Calculations on rutile TiO$_{2}$ ((110) film clamped to the lattice of MoO2, space group Imma, the ideal rutile cell's axes a ≤ b) with PBEsol on r2SCAN+rVV10 geometries (remark: this method missed its lab check) yield an optical relative permittivity parallel to a of 6.38, a clamped-ion permittivity along the b axis of 6.38 and an ε$_{∞}$ (E ∥ c) of 8.18. With LDA, we obtain for a (001) superlattice of perovskite SrTiO3 and BaTiO3 (2 and 2 cation planes in turn, stress-free, space group Cm, pseudocubic axes a ≤ b) (remark: the same calculation in PBEsol on the r2SCAN+rVV10 structure missed its lab check; its symmetry isn't settled) an optical relative permittivity parallel to a of 6.31, a clamped-ion permittivity along the b axis of 6.31 and an ε$_{∞}$ (E ∥ c) of 6.29. Calculations on CdHfO$_{3}$ with the perovskite structure (unstressed R3c structure, pseudo-cubic axes ordered a ≤ b ≤ c) with LDA (remark: the same calculation in PBEsol on the r2SCAN+rVV10 structure missed its lab check) yield an optical relative permittivity parallel to a of 5.00, a clamped-ion permittivity along the b axis of 5.00 and an ε$_{∞}$ (E ∥ c) of 5.00. Calculations on a periodic stack of TiO$_{2}$ and HfO$_{2}$ (001) layers sharing one rutile lattice (7 and 1 cation planes in turn, stress-free, space group Pmna, the ideal rutile cell's axes a ≤ b) with LDA (remark: the same calculation in PBEsol on the r2SCAN+rVV10 structure missed its lab check) yield an optical relative permittivity parallel to a of 6.91, a clamped-ion permittivity along the b axis of 6.91 and an ε$_{∞}$ (E ∥ c) of 8.13. Calculations on a rutile cell of 16 TiO$_{2}$ formula units with 2 Ti replaced with Al and 1 O atom removed (most energetically favorable configuration examined, (100) film epitaxially constrained to the RuO$_{2}$ lattice, symmetry P1, ideal rutile parent-cell axes) with PBEsol (remark: the same calculation in PBEsol on the r2SCAN+rVV10 structure missed its lab check; the rutile cell can't hold a distortion that may lower it) yield an optical relative permittivity parallel to a of 6.32, a clamped-ion permittivity along the b axis of 6.25 and an ε$_{∞}$ (E ∥ c) of 7.00. Calculations on the 8-formula-unit BaTiO$_{3}$ perovskite supercell with 5 Sn substituted for Ti (one quasi-random cell, stress-free, space group Amm2, pseudocubic axes a ≤ b ≤ c) with LDA (remark: the same calculation in PBEsol on the r2SCAN+rVV10 structure missed its lab check) yield an optical relative permittivity parallel to a of 5.09, a clamped-ion permittivity along the b axis of 5.01 and an ε$_{∞}$ (E ∥ c) of 5.01. With PBEsol, we obtain for rutile TiO$_{2}$ with 2 Ti replaced by Ga and 2 by Sb in a supercell of 8 formula units (lowest arrangement found, stress-free, space group Cmmm, the ideal rutile cell's axes a ≤ b) (remark: the same calculation in PBEsol on the r2SCAN+rVV10 structure missed its lab check) an optical relative permittivity parallel to a of 5.42, a clamped-ion permittivity along the b axis of 5.42 and an ε$_{∞}$ (E ∥ c) of 6.56. Calculations on a NaCl-type MgO–BeO superlattice with (001) orientation (4 and 2 cation planes in turn, stress-free, space group Pmn21, pseudocubic axes a ≤ b) with LDA (remark: the same calculation in PBEsol on the r2SCAN+rVV10 structure missed its lab check; the rock-salt cell is probably only metastable) yield an optical relative permittivity parallel to a of 3.17, a clamped-ion permittivity along the b axis of 3.17 and an ε$_{∞}$ (E ∥ c) of 3.19. With LDA, we obtain for a periodic stack of TiO$_{2}$ and GeO$_{2}$ (110) layers sharing one rutile lattice (2 and 2 cation planes in turn, stress-free, space group Pmma, the ideal rutile cell's axes a ≤ b) (remark: the same calculation in PBEsol on the r2SCAN+rVV10 structure missed its lab check) an optical relative permittivity parallel to a of 5.66, a clamped-ion permittivity along the b axis of 5.66 and an ε$_{∞}$ (E ∥ c) of 6.75. With LDA, we obtain for perovskite-type SrHfO$_{3}$ co-doped on the Hf sublattice with 1 Mg and 2 Ta per 8 formula units (most favorable arrangement found, cell and ions relaxed, space group P$\bar{1}$, referred to pseudo-cubic axes a ≤ b ≤ c) (remark: the same calculation in PBEsol on the r2SCAN+rVV10 structure missed its lab check) an optical relative permittivity parallel to a of 4.51, a clamped-ion permittivity along the b axis of 4.48 and an ε$_{∞}$ (E ∥ c) of 4.51. Calculations on the 8-formula-unit BaTiO$_{3}$ perovskite supercell with 7 Ca substituted for Ba (unstressed Pm structure, one quasi-random configuration, a ≤ b ≤ c in pseudocubic notation) with PBEsol on r2SCAN+rVV10 geometries (remark: this method missed its lab check) yield an optical relative permittivity parallel to a of 6.06, a clamped-ion permittivity along the b axis of 5.71 and an ε$_{∞}$ (E ∥ c) of 5.79. With PBEsol on r2SCAN+rVV10 geometries, we obtain for the 4-formula-unit SrTiO$_{3}$ perovskite supercell with 1 Hf substituted for Ti ((110) epitaxial film at a biaxial misfit strain of 0%, P1 phase, pseudocubic axes chosen so that a ≤ b) (remark: this method missed its lab check; for one orientation of the dopants) an optical relative permittivity parallel to a of 5.57, a clamped-ion permittivity along the b axis of 5.57 and an ε$_{∞}$ (E ∥ c) of 5.54.